{"compound": "clean Si(111) 2×2 adatom structure", "system": "reaction SiF4(g) → SiF3* + F* (dissociative adsorption; SiF3 goes to the Si rest atom and F to the Si adatom) at an adatom and the nearest rest atom (bare Si and bare Si), simulation cell of area 1.54 nm²", "method": "transition-state theory on RPBE//r2SCAN+rVV10", "remark": "r2SCAN+rVV10 missed its lab check on barriers", "log10 of the rate of crossing the barrier in s⁻¹ (from the gas at 1 Torr, per free site, 400 °C)": -3.2, "log10 of the rate of crossing the barrier in s⁻¹ (from the gas at 1 Torr, per free site, 600 °C)": -2.0, "log10 of the rate of crossing the barrier in s⁻¹ (from the gas at 1 Torr, per free site, 800 °C)": -1.1, "log10 of the rate of crossing the barrier in s⁻¹ (from the gas at 1 Torr, per free site, 1000 °C)": -0.5}
{"compound": "outward migration of boron at Mo(111)", "system": "B coverage 1.9 nm⁻², lowest-energy subsurface site (depth ≤ 2.15 Å) → lowest-energy adsorption site", "method": "BEEF-vdW on rescaled rev-vdW-DF2 geometries", "remark": "not checked against measurements; a host atom moved far off its site; a whole plane shifted sideways, so it may depend on the slab's size", "overall barrier (without zero-point energy) [eV]": 1.43}
{"compound": "near-interfacial oxygen vacancy in the HfO2/Ge(001) system", "system": "0.4 Å into the amorphous HfO2 from interface 1, the upper (001) face of Ge against HfO2, at a site bonded to 2 Ge + 1 Hf", "method": "hybrid DFT (HSE06)", "remark": "one site in one model; the carrier is trapped on other atoms nearby; this method missed its lab check", "isotropic Ge-73 hyperfine coupling of the atom with the most spin (charge state +1) [MHz]": -151.5}
{"compound": "HfO2(001) (monoclinic, fluorinated, bridging F: 7.6 nm⁻²)", "system": "surface Hf atom (bonded to 5 O and 2 F, and to O of the adsorbate; 1.4 Å below the adsorbate-free surface's top heavy atom) beside reacted hexafluoroacetylacetone (enol) (split into C5HF6O2 (on Hf) and H (on O)), adsorption density 0.95 nm⁻²", "method": "r2SCAN ΔSCF on r2SCAN+rVV10 geometries", "remark": "its lab check passed, but had no case like this; one of several forms of this termination; the surface is metastable, as it has a lower form; other products may be lower; less sure for a transition metal in a compound", "core-level Hf 4f7/2 binding-energy shift (relative to the substrate's own line) [eV]": 0.79, "initial-state part of the Hf 4f7/2 shift (relative to the substrate's own line) [eV]": 0.58, "final-state (screening) part of the Hf 4f7/2 shift (relative to the substrate's own line) [eV]": 0.21}
{"compound": "PSG with a 1:8 P:Si atomic ratio (modeled as Si32P4O74)", "system": "reaction P=O + HCl → P(Cl)-OH of one molecule with one P=O bond, one typical site, bond length 1.45 Å, first shell of attacked P: O at 1.45, 1.55, 1.55, 1.59 Å, first shell of double-bonded O: 1 P", "method": "r2SCAN+rVV10", "remark": "the glass is a bond-switching model", "zero-point correction to the energy of the molecule beside the bond before it reacts (relative to the free gas and the empty glass) [eV]": 0.06, "zero-point correction to the reaction energy (from the free gas and the empty glass) [eV]": 0.17}
{"compound": "clean (010)-oriented NiSi surface (Pnma convention, b shorter than a and c)", "system": "surface Ni atom (bonded to 5 Si, and to Cl and Nb of the adsorbate; 0.3 Å above the adsorbate-free surface's top heavy atom) beside reacted NbCl5 (split into Cl3Nb (on Ni and Si), Cl (on Si) and Cl (on Ni and Si)), adsorption density 0.89 nm⁻²", "method": "RPBE ΔSCF on r2SCAN+rVV10 geometries", "remark": "its lab check passed, but had no case like this; the thin slab distorts; the surface is metastable, as it has a lower form; its calibration, in a metal, may not carry over; other products may be lower", "core-level Ni 2p3/2 binding energy (from the Fermi level, calibrated to one measured line) [eV]": 852.78}
{"compound": "amorphous SiO2 with a surface fluorine density of 4.1 nm⁻²", "system": "Hf atom (bonded to 3 N and 5 C, and to O of the surface) of intact adsorbed HfCp(NMe2)3, adsorption density 0.69 nm⁻²", "method": "PBEsol ΔSCF on r2SCAN+rVV10 geometries", "remark": "not checked against measurements; one small patch, and a learned potential made the glass; the surface is metastable, as it has a lower form; less sure for a transition metal in a compound", "core-level Hf 4f7/2 binding-energy shift (relative to Hf bonded to 3 N and 5 C in gaseous HfCp(NMe2)3) [eV]": 1.15}
{"compound": "aqueous-phase scission of the germanium–oxygen bond in Ge(SiH3)3-OH (a molecular model for SiGe) by the HF2⁻ ion", "system": "3 extra explicit H2O, [etchant] = 1 M, associative pathway", "method": "ωB97M-V/C-PCM//B3LYP-D4", "remark": "this method missed its lab check; no saddle was found, so a constrained structure stands in for it", "Gibbs energy of the second transition state relative to the separated reactants (Ge-O breaks, 25 °C) [kJ/mol]": 34.7}
{"compound": "wurtzite GaN", "space_group": "P63mc", "system": "P on N's site next to Sc on Ga's site, net spin 1 μB at charge +1 and 0 μB at charge 0", "method": "DD-r2SCAN", "remark": "the pair isn't bound at some charges; from an extrapolated curve; such barriers missed their lab check, and real ones can be far lower", "classical capture barrier from the configuration-coordinate curves (hole capture at charge 0) [eV]": 0.00, "Marcus capture barrier (hole capture at charge 0) [eV]": 0.00}
{"compound": "Ge diffusion within the Σ5 symmetric tilt grain boundary with (310) boundary plane and [001] tilt axis in fcc Rh", "method": "DFT (PBEsol)", "remark": "the same calculation in r2SCAN missed its lab check; may depend on the cell's width", "activation energy including any defect formation (along [001]) [eV]": 2.05, "activation energy including any defect formation (along [1-30]) [eV]": 1.85, "activation energy in the easiest direction minus the bulk's [eV]": -1.60, "activation energy in the easiest direction minus the bulk's, plus the segregation energy [eV]": -2.27}
{"compound": "bare (110) surface of RuO2", "system": "ordered monolayer of C6H6O (R-OH → RO* + H*, R = phenyl, H* on a surface anion), surface density 2.55 molecules per nm², 1 in each cell", "method": "rev-vdW-DF2", "remark": "not checked against measurements; r2SCAN+rVV10's magnetism here may be an artefact; without spin, though the layer may be magnetic", "reaction energy per molecule (from the uncoated surface and the gas, negative if favourable) [eV]": -2.44, "reaction energy per area (from the uncoated surface and the gas, negative if favourable) [eV/nm²]": -6.2}
{"compound": "amorphous Ga-Zn oxide (Ga:Zn = 1:2)", "system": "O atom (bonded to 1 Ga and 2 Zn at 1.83 to 2.00 Å), defect-free, quenched sample 6", "method": "r2SCAN with semicore states", "remark": "such values missed their lab check; a learned potential made the glass", "quadrupole coupling C_Q of ¹⁷O [MHz]": 4.86}